DFT results

TASK predicts that CsZnSb [P-6m2] has a mean electron mass of 0.08 electron masses. WC gives Au3VSe4 [P-43m] (remark: doubtful) a mean electron mass of 0.48 electron masses. BEEF-vdW gives Y4S4TeSe [No. 12] a mean electron mass of 0.47 electron masses. DFT-LDA predicts that Ca2GeI6 [No. 166] has a mean electron mass of 0.32 electron masses. r2SCAN meta-GGA gives In2Al4P5As [P3m1] a mean electron mass of 0.36 electron masses. rMGGAC predicts that KHBr2 [C2/c] has a mean electron mass of 0.44 electron masses. DFT (PBEsol) predicts that KTlH2F4 [No. 97] has a mean electron mass of 0.91 electron masses. DFT (PBEsol) predicts that Rb5TlC2O6F2 [Pm] has a mean electron mass of 1.16 electron masses. DFT-LDA gives HfTeS4 [No. 12] (remark: doubtful) a mean electron mass of 0.37 electron masses. r2SCAN meta-GGA predicts that MgLa2SiO6 [I4/m] has a mean electron mass of 0.60 electron masses. SCAN+rVV10 gives Ag2MgHgF6 [No. 148] a mean electron mass of 0.47 electron masses. r2SCAN meta-GGA gives Mg4S2SeTe [No. 12] (remark: doubtful) a mean electron mass of 0.31 electron masses. optB88-vdW gives Al3PAsSb [C222] a mean electron mass of 0.32 electron masses. DFT (PBEsol) predicts that MgCd3S2Te2 [No. 42] has a mean electron mass of 0.11 electron masses. DFT (PBEsol) predicts that InAl2P2Sb [No. 8] (remark: doubtful) has a mean electron mass of 0.35 electron masses. r2SCAN meta-GGA gives ScZnAlO4 [No. 74] a mean electron mass of 0.39 electron masses. r2SCAN+D3(BJ) predicts that Cs2K2BeAs2 [No. 166] has a mean electron mass of 0.30 electron masses. HSE06 hybrid DFT gives GeSn3Te3Se [Amm2] (remark: doubtful: the gap is so narrow that the bands may be inverted) a mean electron mass of 0.11 electron masses. DFT (PBEsol) predicts that Rb2InH5 [No. 107] has a mean electron mass of 0.72 electron masses. vdW-DF-cx predicts that Ge2Sn2TeSSe2 [No. 8] (remark: doubtful: the gap is so narrow that the bands may be inverted) has a mean electron mass of 0.19 electron masses. optB88-vdW predicts that Ca4N2HI [R-3m] has a mean electron mass of 0.81 electron masses. TASK gives Li2BaSiS4 [No. 121] a mean electron mass of 0.46 electron masses. HSE06 hybrid DFT gives CsLiZnSe2 [I-4m2] a mean electron mass of 0.22 electron masses. HSE06 hybrid DFT gives Rb2Sc2F4BrCl3 [I4mm] (remark: doubtful) a mean electron mass of 1.64 electron masses. r2SCAN meta-GGA gives MgZn2SSeTe [No. 1] a mean electron mass of 0.18 electron masses. SCAN+rVV10 predicts that Sc3InO4Cl2Br2 [No. 42] has a mean electron mass of 0.75 electron masses. MS0 predicts that MgPbF6 [Fm-3m] has a mean electron mass of 0.62 electron masses. r2SCAN meta-GGA predicts that BeCuAgSnTe4 [No. 82] (remark: doubtful: the gap is so narrow that the bands may be inverted) has a mean electron mass of 0.19 electron masses. DFT (PBEsol) gives CaMg2ZnBi2N6 [No. 1] (remark: doubtful: the gap is so narrow that the bands may be inverted) a mean electron mass of 0.08 electron masses. N12-SX predicts that Ba2AlNbO6 [No. 225] (remark: doubtful) has a mean electron mass of 0.99 electron masses. r2SCAN meta-GGA predicts that FrAg4Br5 [Immm] has a mean electron mass of 0.26 electron masses. r2SCAN meta-GGA predicts that CsNaLa2O4 [P-6m2] has a mean electron mass of 0.66 electron masses.